Calculated properties

CCSD(T)//ωB97X-D3(BJ) predicts that the protolytic elimination of H2 from GeH4 + HBr to form GeH3Br in the gas phase has an enthalpy change from reactants to products at 298 K of -59.1 kJ/mol.